DFT results

otherwise H-passivated (110) surface of Si, band of the symmetric Si-H stretch of SiH2 bonded to Cl and Ge (one mode per cell) at the reacting site after the step SiH2Cl2(g) → SiH2Cl* + Cl* (at two bonded surface atoms (bare Ge and bare Ge)), cell area 1.3 nm²
functional: r²SCAN+rVV10
remark: the product may have lower forms
band position (harmonic approximation): 2218 cm⁻¹
band position with Morse anharmonic correction: 2141 cm⁻¹
harmonic frequency of the deuterated isotopologue (D replacing H): 1588 cm⁻¹

α-cristobalite SiO2(101) with 4.9 single silanols per nm², band of the Si-H stretch of SiH3 bonded to O (the higher in wavenumber of 2 such; 2 modes per cell) at the reacting site before the step O-SiH3* + H2O → O-SiH2(OH)* + H2 (earlier: SiH3(NiPr2) binds at O-H and loses NiPr2 as HNiPr2), 1.6 nm² cell
functional: r²SCAN+rVV10
remark: such values missed their lab check in r2SCAN+rVV10
intensity-weighted ⟨ν̃_harm⟩: 2242 cm⁻¹
band position with Morse anharmonic correction: 2166 cm⁻¹
harmonic frequency of the deuterated isotopologue (D replacing H): 1615 cm⁻¹